Computed values

DFT (r2SCAN) run on Zr36Au17C17PS (Cm) finished: calculated band gap E_g = 0.00 eV